Simulation summary

| Crystal | Space group | Case | Theory | Remark | Result |
|---|---|---|---|---|---|
| tetragonal molybdenum disilicide (MoSi2) | #139 | Sb solute, chemical potentials bounded by the elemental phases or spontaneous vacancy formation, competing compounds not considered | RPBE on r²SCAN geometries | not checked against measurements; may not be converged with the cell's size; this route is in doubt | Q_int (equilibrium, Mo-rich, from the most stable site) 8.43 eV; Q_int (equilibrium, Si-rich, from the most stable site) 7.74 eV |
| amorphous Zr2Al2O7 | - | one Ar atom | transition-state theory on rev-vdW-DF2 on r²SCAN+rVV10 geometries | not checked against measurements; a learned potential made the glass; uncertain by an order of magnitude or more; a real film may be far more permeable; in some cells a lower path may be missing, or one of the path's saddles is unconfirmed, so the barrier may be too low | 5-cell median of log₁₀ permeability at 25 °C in the dilute limit, with permeability in mol·m/(m²·s·Pa) -109.5; 5-cell median of log₁₀ permeability at 200 °C in the dilute limit, with permeability in mol·m/(m²·s·Pa) -74.4; 5-cell median of log₁₀ permeability at 400 °C in the dilute limit, with permeability in mol·m/(m²·s·Pa) -56.6 |
| amorphous In-Ga-Zn-O (In:Ga:Zn = 5:1:3) | - | O atom (bonded to 2 In and 2 Zn; 3.27 Å from the defect) at an O vacancy (charge +2; the missing O was bonded to 1 In and 3 Zn; nearest metals Zn at 2.2 Å, In at 2.2 Å, Zn at 2.3 Å, Zn at 2.3 Å and In at 2.8 Å) | r²SCAN | such values missed their lab check; a learned potential made the glass | ¹⁷O quadrupole coupling C_Q (eQV_zz/h) -2.41 MHz; electric-field-gradient (EFG) asymmetry η 0.87 |
| monoclinic zirconium oxide | #14 | Cl_O-Ta_Zr pair, charge +1, spin 1/2, on the O site with 3 Zr at a mean 2.09 Å, about C1 symmetry, nucleus: Zr with 7 O at 2.04 to 2.25 Å, 3.34 Å from the atom with the most spin | HSE | hardly checked against measurements for such a metal; the isotropic part lacks core polarization | ⁹¹Zr anisotropic hyperfine coupling constant b (A∥ = a + 2b) 0.55 MHz |